{"formula": "gaseous AsF2Cl⁺", "case": "doublet, cation of: chlorodifluoroarsine", "xc": "ωB97X-D3(BJ)", "As(center)–F(ligand) distance [Å]": 1.666, "As–Cl interatomic distance [Å]": 2.060, "angle between the As–Cl and As–F bonds [°]": 109, "F–As–F angle [°]": 103}
{"formula": "gaseous AsF2", "case": "name: arsenic difluoride", "xc": "ωB97X-D3(BJ)", "As(center)–F(ligand) distance [Å]": 1.732, "F–As–F angle [°]": 96}
{"formula": "gaseous AsFBr", "case": "name: bromofluoroarsenic", "xc": "ωB97X-D3(BJ)", "As–F interatomic distance [Å]": 1.740, "As–Br interatomic distance [Å]": 2.295, "angle between the As–Br and As–F bonds [°]": 98}
{"formula": "gaseous AsFBr2⁺", "case": "doublet, cation of: dibromofluoroarsine", "xc": "ωB97X-D3(BJ)", "As–F interatomic distance [Å]": 1.684, "As(center)–Br(ligand) distance [Å]": 2.224, "Br–As–Br angle [°]": 114, "angle between the As–Br and As–F bonds [°]": 106}
{"formula": "gaseous AsFBr⁻", "case": "singlet, anion of: bromofluoroarsenic", "xc": "ωB97X-D3(BJ)", "remark": "a ground state's spin is unsure", "As–F interatomic distance [Å]": 1.820, "As–Br interatomic distance [Å]": 2.429, "angle between the As–Br and As–F bonds [°]": 97}